Within r²SCAN+rVV10 with HSE06 band edges, Ti$_2$O$_3$ (01-12) [R-3c] deposited on AlGaN$_2$ (100) [Pmc2$_1$] [wurtzite (11-20)] (remark: this method failed a lab check: a barrier's change between two metals on one substrate) is found to have an E$_c$ − E$_F$ at the interface of 1.17 eV and an E$_F$ − E$_v$ at the interface of 3.21 eV.
TlF (100) [Pbcm]/Cu$_3$VS$_4$ (110) [P-43m] was studied in r²SCAN+rVV10, where its separation work equals 0.519 J m⁻², its shortest interatomic distance across the interface equals 1.91 Å and its interface dipole Δ equals -0.918 eV.
NbSi$_2$ (10-10) [P6$_2$22] deposited on MnF$_2$ (100) [P4$_2$/mnm] was studied in r²SCAN+rVV10 with HSE06 band edges (remark: this method failed a lab check: a barrier's change between two metals on one substrate), where its E$_c$ − E$_F$ at the interface equals 2.12 eV and its E$_F$ − E$_v$ at the interface equals 2.70 eV.
Within r²SCAN+rVV10, Bi4Se3S3 (space group R3m) is found to have a K$_0$ of 35 GPa.
Within r²SCAN+rVV10, PbTiO$_3$ (100) [P4mm]/AlNbO$_4$ (001) [C2/m] is found to have a separation work of 1.76 J m⁻², a shortest interatomic distance across the interface of 1.96 Å and an interface dipole Δ of -0.656 eV.
Within r²SCAN+rVV10 with HSE06 band edges, P4/mmm FePd(001) on F-43m GaP(100), fit 2 (remark: this method failed a lab check: a barrier's change between two metals on one substrate) is found to have an E$_c$ − E$_F$ at the interface of 1.43 eV and an E$_F$ − E$_v$ at the interface of 0.786 eV.
a vertical ZrNCl/MoTe$_2$ heterostructure of monolayers was studied in r²SCAN+rVV10 with HSE06 band edges (remark: this method failed a lab check: barrier for holes), where its ΔE$_v$ (MoTe$_2$ relative to ZrNCl) equals 2.38 eV.
NbRh$_3$ (100) [Pm-3m]/CaZnF$_4$ (001) [I4$_1$/a] was studied in r²SCAN+rVV10 (remark: this method failed a lab check: work of separation), where its separation work equals 1.76 J m⁻².
Within r²SCAN+rVV10 with HSE06 band edges, InP (110) [F-43m] deposited on BaZrO$_3$ (110) [Pm-3m] is found to have a ΔE$_v$ (InP relative to BaZrO$_3$) of 2.64 eV and a ΔE$_c$ (InP relative to BaZrO$_3$) of -0.655 eV.
Within r²SCAN+rVV10, the RuAl (110)/Hf-terminated SrHfO$_3$ (101) (orthorhombic perovskite structure) interface is found to have a film–substrate separation of 2.05 Å.
Within r²SCAN+rVV10 with HSE06 band edges, Al$_2$Ge$_2$O$_7$ (11-1) [C2/c] deposited on CsGeI$_3$ (11-20) [R3m], fit 2 is found to have a ΔE$_v$ (Al$_2$Ge$_2$O$_7$ relative to CsGeI$_3$) of -3.68 eV and a ΔE$_c$ (Al$_2$Ge$_2$O$_7$ relative to CsGeI$_3$) of 0.905 eV.
a GaN channel with an amorphous Hf$_{0.8}$B$_{0.2}$O$_{1.9}$ dielectric was studied in r²SCAN with hybrid band edges (remark: a learned potential made the glass), where its ΔE$_v$ (GaN relative to Hf$_{0.8}$B$_{0.2}$O$_{1.9}$) equals 1.10 eV.